DFT results

| crystal | symmetry | case | method | strain averaged over the two transverse directions [%] |
|---|---|---|---|---|
| TeO3 | R-3c | +1% uniaxial strain along [0001] | DFT-r2SCAN | -0.432 |
| BaPtZn | P63/mmc, #194 | +1% [11-20] uniaxial strain | DFT-r2SCAN | -0.407 |